Simulation summary

the gas-phase protolysis RhCl(PF3)2 + H2O2 → Rh(OOH)(PF3)2 + HCl | ωB97M-V//ωB97X-D3(BJ) (remark: this method missed its lab check on transition metals' reaction enthalpies) | enthalpy of reaction at 298 K 26.9 kJ/mol | reaction Gibbs energy Δ_rG at 100 °C and 1 bar 36.9 kJ/mol | reaction Gibbs energy Δ_rG at 200 °C and 1 bar 39.3 kJ/mol | reaction Gibbs energy Δ_rG at 300 °C and 1 bar 41.5 kJ/mol | reaction Gibbs energy Δ_rG at 400 °C and 1 bar 43.6 kJ/mol
NH₂/NH-terminated β-Si₃N₄(0001) (6.0 NH₂ nm⁻², 6.0 NH nm⁻²), band of the symmetric Si-O stretch of O bonded to C and Si (mixed with the motion of the slab's own bonds; the lower in wavenumber of 2 such; one mode per cell) at the reacting site after the step N-H* + Si(nPr)(OMe)3 → N-Si(nPr)(OMe)2* + MeOH, 1.5 nm² supercell | rev-vdW-DF2 (remark: such values missed their lab check in r2SCAN+rVV10; the product may have lower forms; less sure, as it couples to atoms that were held) | wave number (harmonic) 642 cm⁻¹
a-Ga-Zn-O (cation ratio Ga:Zn = 2:1), Zn atom (bonded to 4 O at 1.87 to 2.14 Å), melt-quench model no. 4, without defects | HSE06 on r2SCAN geometries (remark: such values missed their lab check; a learned potential made the glass) | C_Q (e²qQ/h) of ⁶⁷Zn 30.6 MHz
ZrSiO4 [I41/amd], vacancy of O next to interstitial H, charge 0, spin 1/2, about Cs symmetry, nucleus: O with 1 Si at 1.62 Å and 2 Zr at 2.12 to 2.25 Å, 4.42 Å from the atom with the most spin, mean of 2 alike | r2SCAN on HSE06 geometries (remark: this charge is never the stable one; the sign means little, as η is near 1) | quadrupolar coupling constant χ of oxygen-17 2.25 MHz
hydroxylated α-Al₂O₃(0001) surface with 15.3 bridging OH groups per nm², band of the O-H stretch of hydrogen-bonded OH bonded to two Al (the lower in wavenumber of 2 such; one mode per cell) at the reacting site after the step O-H* + O-HfCl3* → (O)2HfCl2* + HCl (earlier: HfCl4 binds at O-H and loses Cl as HCl), 1.4 nm² supercell | r2SCAN+rVV10 (remark: such values missed their lab check in r2SCAN+rVV10; the product may have lower forms) | wave number (harmonic) 3608 cm⁻¹ | harmonic wavenumber with deuterium substituted for hydrogen 2628 cm⁻¹
aqueous [Ru(C2H3O2)(OH)3(H2O)2], octahedral, triplet, ligand bound by 1 carboxyl O; ligand, in any protonation state: acetate | B3LYP-D4/C-PCM with no outer waters | O–H bond length for the most positively charged H 0.973 Å | vibrational ZPE 371.9 kJ/mol | coordination number of ruthenium 6
Cl diffusion in bulk fcc Rh | RPBE (remark: the same calculation in r2SCAN missed its lab check) | ΔE_sub of Cl relative to the most stable Cl state there 0.00 eV | energy of the Cl–vacancy complex on Rh sites above the most stable Cl configuration there 0.46 eV | ΔE of the Cl interstitial or interstitialcy vs. the most stable Cl configuration there 2.36 eV
a-Ga-Zn-O (cation ratio Ga:Zn = 1:2), Zn atom (bonded to 4 O at 1.90 to 2.17 Å), melt-quench model no. 5, without defects | r2SCAN meta-GGA (remark: such values missed their lab check; a learned potential made the glass) | C_Q (e²qQ/h) of ⁶⁷Zn -28.2 MHz | EFG tensor asymmetry 0.51
GaAs (111)A (clean, 2x2 reconstruction), reaction Zn(C2H5)2(g) → ZnC2H5* + C2H5* (dissociative adsorption; ZnC2H5 goes to the As atom and C2H5 to the Ga atom) at two bonded surface atoms (bare Ga and bare As), surface cell area 1.66 nm² | r2SCAN+rVV10 (remark: this method missed its lab check on barriers; no saddle was found; the barrier from the intact adsorbed state is unknown) | activation barrier relative to the start of the reaction pathway 0.00 eV
substitutional N at the O site in a-InGaZnO with In:Ga:Zn = 5:1:6, O site, original bond lengths 1.82 Å (Ga), 1.85 Å (Zn), 2.06 Å (In) | r2SCAN meta-GGA (remark: a learned potential made the glass; not checked against measurements, and a related check on crystals missed; one site in one model) | trap level E_t − E_v (1-/1+) 0.68 eV
aqueous cleavage of the Si-O bond of Si(OH)₃-OB(OH)₂ (a cluster model of borosilicate glass) by HF with H₃PO₄, 3 more waters included explicitly, 1 mol dm⁻³ etchant with its components already associated, proceeds associatively, not by the lowest path found | r2SCAN-D4/SMD//B3LYP-D4 (remark: this method missed its lab check) | overall free-energy barrier ΔG‡ (25 °C, largest climb from the reactants or any earlier minimum) 51.9 kJ/mol
H₁₂Si₁₀₈ model of a-Si:H with 10% H, reaction Si-Si + HBr → Si-Br + H-Si of one molecule with one Si-Si bond, representative 2.29 Å Si–Si bond, attacked Si with 1 H + 3 Si neighbours, leaving Si with 4 Si at 103°, 113°, 123° to the bond | r2SCAN on r2SCAN+rVV10 geometries (remark: barely checked against measurements; a learned potential made the glass; probably about 0.2 eV too low, to judge by coupled cluster on molecules; next to no barrier is left with zero-point energy; the attacked bond doesn't fully break) | E_a (from the molecule's lowest state next to the bond) 0.04 eV